DFT-LDA predicts that Pt₃S₄O₂ in R3 (remark: doubtful: it includes the strain energy of another functional's geometry) has a formation energy of -0.56 eV/atom.
HSE06 hybrid DFT gives HfZr₃Ti₂N₆ in P3̄m1 a formation energy of -1.79 eV/atom.
r2SCAN meta-GGA gives Pd₃Se₂ in R32 a formation energy of -0.32 eV/atom.
DFT (PBEsol) predicts that HfV₂C in Cmmm has a formation energy of -0.38 eV/atom.